HISS predicts that La3Ni2Ge2 (space group Immm) has a N(E) within ~0.2 eV of E_F of 0.560 states/eV per atom.
BEEF-vdW predicts that the Y3Co(001) surface (space group Pnma) (6.2 Å thick film) has a N(E) within ~0.2 eV of E_F of 1.329 states/eV per atom.
DFT-LDA predicts that a (10-11)-oriented film of Ta5Nb2Ni6 (approximately 8 Å thick, indexed in the unit cell of the ordered structure) has a N(E) within ~0.2 eV of E_F of 1.101 states/eV per atom.
r2SCAN meta-GGA gives HfTi2AlN (space group Cmcm) a N(E) within ~0.2 eV of E_F of 0.475 states/eV per atom.
DFT (PBEsol) predicts that the BaCaPt(100) surface (space group P4/nmm) (11.8 Å thick film) has a N(E) within ~0.2 eV of E_F of 0.523 states/eV per atom.
HSE06 hybrid DFT predicts that the (110) surface of Hf3RuZn2 (space group P4/mmm) (9.1 Å film) has a N(E) within ~0.2 eV of E_F of 0.600 states/eV per atom.
HSE06 hybrid DFT gives the TaWMo4Al2(11-20) surface (space group R-3m) (6.6 Å thick film) a N(E) within ~0.2 eV of E_F of 0.740 states/eV per atom.
rVV10 gives vanadyl dibromide (VOBr2) (space group Immm) a N(E) within ~0.2 eV of E_F of 0.364 states/eV per atom, an average v_F of 1.105 10⁵ m/s, a degree of spin polarisation around E_F of 99.99 % and a largest local spin magnetic moment μ_spin of 0.855 μB.
BEEF-vdW predicts that the (10-11) surface of MnPt2Al4 (space group R-3m) (10.8 Å film) has a N(E) within ~0.2 eV of E_F of 0.509 states/eV per atom, a degree of spin polarisation around E_F of -53.08 % and a largest local spin magnetic moment μ_spin of 2.547 μB.
DFT (PBEsol) gives the YNi4ZnSn2(11-20) surface (space group R-3m) (6.3 Å thick film) (remark: doubtful) a N(E) within ~0.2 eV of E_F of 0.623 states/eV per atom.
MS-B86bl gives Zr2Ti2C3 (space group C2/m) a N(E) within ~0.2 eV of E_F of 0.398 states/eV per atom.
HSE06 hybrid DFT predicts that the IrRh2Pt(110) surface (space group P4/mmm) (5.7 Å thick film) has a N(E) within ~0.2 eV of E_F of 0.802 states/eV per atom.
BEEF-vdW predicts that the CaMnRuSi2(100) surface (space group I-4m2) (6.0 Å thick film) has a N(E) within ~0.2 eV of E_F of 0.636 states/eV per atom and a largest local spin magnetic moment μ_spin of 3.346 μB.
r2SCAN meta-GGA predicts that the VW2Ge3Si3(110) surface (space group I4mm) (4.6 Å thick film) has a N(E) within ~0.2 eV of E_F of 0.546 states/eV per atom.
DFT (PBEsol) gives HfIrGe (space group P63mc) a N(E) within ~0.2 eV of E_F of 0.612 states/eV per atom, a Hill-averaged shear modulus G_H of 53.71 GPa, a Young's modulus E in the Hill approximation of 146.3 GPa, an elastic tensor component C11 of 284.9 GPa, an elastic tensor component C12 of 204.3 GPa and an elastic tensor component C13 of 118.5 GPa.
HSE06 hybrid DFT gives the FeCo3Ge(001) surface (space group Cmcm) (4.0 Å thick film) a N(E) within ~0.2 eV of E_F of 0.144 states/eV per atom and a largest local spin magnetic moment μ_spin of 3.424 μB.
DFT (PBEsol) gives the (100) surface of MgMo2Si2 (space group P4/mbm) (9.9 Å film) a N(E) within ~0.2 eV of E_F of 0.785 states/eV per atom.
vdW-DF-cx gives the (001) facet of kullerudite (nickel diselenide) (9.1 Å thick film) a N(E) within ~0.2 eV of E_F of 0.719 states/eV per atom.
DFT (PBEsol) predicts that Co3Ni2Al5 (space group P4/mmm) has a N(E) within ~0.2 eV of E_F of 0.452 states/eV per atom.
DFT (PBEsol) gives the Au2SnSb2(0001) surface (space group R-3m) (8.0 Å thick film) a N(E) within ~0.2 eV of E_F of 0.958 states/eV per atom.
HSE06 hybrid DFT gives the Sc2Pt2Ga3Al(010) surface (space group Cm) (10.5 Å thick film) a N(E) within ~0.2 eV of E_F of 0.349 states/eV per atom.
optB86b-vdW predicts that the NbNiSn(110) surface (space group F-43m) (8.4 Å thick film) (remark: doubtful) has a N(E) within ~0.2 eV of E_F of 0.587 states/eV per atom.
DFT-LDA gives the rutile iridium dioxide(101) surface (12.9 Å thick film) a N(E) within ~0.2 eV of E_F of 0.555 states/eV per atom.
GAM gives the (110) surface of FeCo2Al3 (space group P4/mmm) (6.0 Å film) a N(E) within ~0.2 eV of E_F of 0.832 states/eV per atom, a degree of spin polarisation around E_F of -36.40 % and a largest local spin magnetic moment μ_spin of 2.425 μB.
TM gives GaAlNAs (space group P2221) a N(E) within ~0.2 eV of E_F of 0.169 states/eV per atom.
SG4 gives the Ti3Ga(111) surface (space group Pm-3m) (9.2 Å thick film) a N(E) within ~0.2 eV of E_F of 1.517 states/eV per atom.
optB88-vdW predicts that the (10-10) surface of TaAu5 (space group P-62m) (8.5 Å film) has a N(E) within ~0.2 eV of E_F of 0.722 states/eV per atom.
r2SCAN meta-GGA predicts that the (001) surface of Fe2PdNi6 (space group C2/m) (21.4 Å film) has a N(E) within ~0.2 eV of E_F of 0.906 states/eV per atom, a degree of spin polarisation around E_F of -68.13 % and a largest local spin magnetic moment μ_spin of 3.127 μB.
MS-PBEl predicts that the (100) surface of Zr2Ta3Ge4 (space group P21/c) (13.0 Å film) has a N(E) within ~0.2 eV of E_F of 0.432 states/eV per atom.
r2SCAN meta-GGA predicts that the BaMgAuAg(11-20) surface (space group R3m) (4.7 Å thick film) has a N(E) within ~0.2 eV of E_F of 0.352 states/eV per atom.
WC gives the Au2Ag(100) surface (space group Cmcm) (10.2 Å thick film) a N(E) within ~0.2 eV of E_F of 0.286 states/eV per atom.
DFT (PBEsol) gives the TiVAs(100) surface (space group P4/nmm) (5.3 Å thick film) a N(E) within ~0.2 eV of E_F of 1.014 states/eV per atom.